Simulation summary

Crystal & Case & Method & Remark & Average segregation energy per solute atom relative to the most stable site in bulk CuAl$_2$ (negative if bound) [eV] \\
\hline
H at the asymmetric 31° grain boundary (-5 -3 4)/(-3 2 1) in θ-CuAl2 & most stable arrangement found, 3.63 solute atoms per nm² & RPBE & not checked against measurements & -0.12 \\